Simulation summary

Within PBEsol, VBO<sub>3</sub> in R-3c (using the AlBO<sub>3</sub> cell parameters) is found to have a density of states within about 0.2 eV of the Fermi level of 0.331 states/eV per atom and a spin polarisation near the Fermi level of 100 %.

Within LDA (VWN), CoPd in R-3m (under 3 GPa) is found to have a net magnetic moment of 1.06 μB per atom. Measurements on CoPd (Fm-3m) at ambient pressure find a saturation moment per atom of 1.16 μB (extrapolated to 0 K and infinite field, magnetic induction).

Within PBE, TiSiC<sub>2</sub> in P3m1 is found to have a formation energy of -0.18 eV per atom.

Within revPBE, a two-dimensional crystal of ordered Hf<sub>0.5</sub>Zr<sub>0.5</sub>Si<sub>0.5</sub>Ge<sub>0.5</sub>Te<sub>4</sub> (uniaxial strain of +2% parallel to the shortest primitive vector, no Poisson relaxation) is found to have a theoretical smallest direct gap of 0.871 eV.

alpha-Hf was studied in PET-OMAD-S (machine-learned potential), where its lowest optical phonon at the zone centre (negative if imaginary) equals 76.24 cm⁻¹.

Sn<sub>3</sub>As<sub>4</sub> in I-43d was studied in rev-vdW-DF2, where its formation energy equals 0.13 eV per atom.

Within PET-OMat-S (machine-learned potential), GeSi<sub>2</sub>N<sub>4</sub> in Pm (-3% equibiaxial strain in (100)) is found to have an energy relative to the unstrained cell of 27.10 meV/atom and a mean in-plane stress, positive in tension of -13.13 GPa.

ordered MoS<sub>0.5</sub>Se<sub>1.5</sub> in P3m1 (+2% equibiaxial strain in (0001)) was studied in GFN1-xTB (tight binding) (remark: doubtful: it relaxed to a cell whose proportions differ from the given one's by over 8%), where its energy relative to the unstrained cell equals 7.395 meV/atom and its mean in-plane stress, positive in tension equals 2.976 GPa.

Ta<sub>4</sub>WZr<sub>2</sub>C<sub>7</sub> in Cm (using the Ta<sub>4</sub>WTi<sub>2</sub>C<sub>7</sub> cell parameters) was studied in r2SCAN, where its mean distance to the nearest neighbour equals 2.179 Å and its mean distance from the Zr site to its 6 nearest neighbours equals 2.255 Å.

Within PET-MAD-S 1.6 (machine-learned potential), Cd<sub>3</sub>Hg<sub>3</sub>Se<sub>2</sub>Te<sub>4</sub> in P3m1 is found to have a volume of 33.2 Å³ per atom.

Within PBEsol, RuIr<sub>3</sub>GeSi<sub>3</sub> in R3 is found to have a density of states within about 0.2 eV of the Fermi level of 0.548 states/eV per atom.

Within r2SCAN, CoAl in Pmm2 (Pmm2 starting configuration) is found to have a density of states within about 0.2 eV of the Fermi level of 0.507 states/eV per atom, a spin polarisation near the Fermi level of -33.39 % and a largest spin moment on one atom of 1.673 μB.

Within LDA, BeZn2 in Amm2 is found to have a formation energy of 0.14 eV per atom.

Within r2SCAN, AgAsSe<sub>2</sub> in R-3m (remark: doubtful: the gap is so narrow that the bands may be crossed or inverted) is found to have a theoretical smallest direct gap of 0.942 eV. As measured, AgAsSe2 (rocksalt (B1), Fm-3m) has a band gap of 0.9 eV.

BiGaSe<sub>2</sub>Te in R3m was studied in r2SCAN+D3(BJ), where its density of states at the Fermi level equals 0.028 states/eV per atom.

Within PET-OMat-S (machine-learned potential), Sc5Al3N8 in Pm (remark: without LO-TO splitting) is found to have a highest zone-center phonon frequency of 708 cm⁻¹.